Computed values

| Formula | Space group | System | Functional | Remark | Result |
|---|---|---|---|---|---|
| IrS<sub>2</sub> | #62 | neutral Ir monovacancy, Wyckoff 4c, x = 0.3, y = 0.25, z = 0.06, iridium-rich | r²SCAN | - | defect formation enthalpy ΔH<sub>f</sub> 2.92 eV |
| Cu<sub>2</sub>MgSnTe<sub>4</sub> | #82 | Li-for-Mg substitution, at the allowed chemical potentials that minimize its formation energy | r²SCAN+rVV10 with HSE06 band edges | - | formation energy ΔE<sub>f</sub> with the Fermi level at the center of the bandgap 0.12 eV |
| V<sub>2</sub>P | #62 | - | r²SCAN | - | calculated E<sub>gap</sub> 0.00 eV |
| (110) TmRh3B surface | Pm-3m | half a plane of Rh termination above TmRhB | r²SCAN | - | electron work function 4.12 eV |
| Cu<sub>3</sub>PS<sub>4</sub> | #31 | Cu diffusion via vacancies, ion charge: 1, path: the easiest that leads in all three directions | r²SCAN on a learned potential's paths | - | migration energy for three-dimensional diffusion 0.82 eV |
| CsCl-type RhIn | #221 | (111) slab, top layer In, then Rh | r²SCAN | - | electron work function 4.37 eV |
| Sc<sub>9</sub>Te<sub>2</sub> | #36 | (010) slab, top layer 2 Te, then Sc (out of 3 Sc) and Sc and, on the other side, top layer 2 Sc (out of 3 Sc), then Sc, 2 Te, Sc, 3 Sc, Sc, Sc, 3 Sc, 3 Sc, Sc, Sc and 3 Sc | r²SCAN | - | average surface energy of the two slab faces 1.14 J/m2; directionally averaged mean tensile surface stress f 0.7 N/m |
| Co5Al4Ge | P4/mmm | (101) surface, ending in CoAl over CoAl and CoGe | r²SCAN | - | specific surface energy 2.46 J/m2 |
| La3BiO3 | C2/m | - | r²SCAN | - | E<sub>f</sub> -3.03 eV atom⁻¹ |
| BaGeSi<sub>3</sub>O<sub>9</sub> | #188 | H at an interstitial site, at the allowed chemical potentials that minimize its formation energy | r²SCAN with HSE06 band edges | - | formation energy ΔE<sub>f</sub> with the Fermi level at the center of the bandgap 1.22 eV |
| Rb<sub>2</sub>CoF<sub>4</sub> | #139 | (100) slab, top layer Rb<sub>2</sub>CoF<sub>4</sub>, then Rb<sub>2</sub>CoF<sub>4</sub> | r²SCAN+U | - | perpendicular relaxation of the outermost fluorine atoms away from the slab's central plane -0.02 Å; perpendicular relaxation of the outermost rubidium atoms away from the slab's central plane -0.07 Å; perpendicular relaxation of the outermost cobalt atoms away from the slab's central plane -0.07 Å |
| YbNi<sub>4</sub>Au | #216 | (100) slab, top layer a half-occupied layer of Au, then 2 Ni | r²SCAN | - | specific surface energy 1.88 J/m2 |
| LiNbCl<sub>6</sub> | #148 | W-for-Nb substitution | r²SCAN+rVV10 with HSE06 band edges | The perfect crystal gains by a distortion that a defect or a carrier set off in another calculation, so it is probably unstable at 0 K, and these numbers are for the undistorted form | FWHM at 300 K of the luminescence from hole capture by a centre of charge 0 0.43 eV |
| Hf3O3N2 | Cmcm | O vacancy, site 8f at 0 0.04 0.12 | DD-RSH-CAM | further charges may be stable | (-/2-) double acceptor level above the valence band 5.13 eV; (-/2-) double acceptor level below the conduction band 0.28 eV |
| AgZnVO<sub>4</sub> | #82 | Zn antisite on the vanadium site | r²SCAN with HSE06 band edges | further charges may be stable | N<sub>unpaired</sub> (q = 0) 1; N<sub>unpaired</sub> (q = -2) 1; N<sub>unpaired</sub> (q = -3) 0.00 |
| AgAl<sub>3</sub>As<sub>2</sub>Te<sub>2</sub> | #115 | Ni-for-Al substitution, Wyckoff position 1d (0, 0, 0.5) | r²SCAN+rVV10 with HSE06 band edges | further charges may be stable | zero-phonon line for hole capture in charge state -2 1.15 eV; Franck–Condon shift for hole capture at charge -2 0.16 eV; average phonon energy ⟨ħω⟩ for hole trapping at a defect of charge -2 25 meV; Huang–Rhys factor S (lower bound, hole capture, q = -2) 6.6; classical energy barrier for hole capture by multiphonon emission at charge -2 1.52 eV; photoluminescence peak energy for radiative recombination of a valence-band hole with the defect in charge state -2 0.99 eV |